First-principles data

With r2SCAN with HSE06 band edges, we obtain for Be on B's site in Ba4B2ON4 [Cmce] (remark: further charges may be stable) an emission bandwidth at 300 K for electron capture by a center of charge 0 of 0.44 eV.